HSE06 on r2SCAN geometries predicts that a Ga atom (neighbours O at 1.79, 1.85, 1.85 and 2.13 Å; nearest metal Ga at 2.82 Å; 2.05 Å from the defect) at an O vacancy (charge +1; the missing O was bonded to 2 Ga and 2 Zn; nearest metals Ga at 2.0 Å, Ga at 2.1 Å, Zn at 2.5 Å, Zn at 2.7 Å and Ga at 3.1 Å) in non-crystalline Ga-Zn oxide of metal composition Ga:Zn = 5:1 (remark: not checked against measurements; a learned potential made the glass; this method's Ga and In couplings were 30 to 70% too small in two measured radicals; the isotropic part lacks core polarization; this form is never the stable one in HSE06) has an isotropic hyperfine coupling a$_{iso}$ of gallium-69 of 98.0 MHz, a smallest-magnitude ⁶⁹Ga A-tensor principal value of 95.0 MHz, a gallium-69 principal hyperfine parameter A of intermediate magnitude of 95.0 MHz and a largest-magnitude ⁶⁹Ga A-tensor principal component of 104 MHz.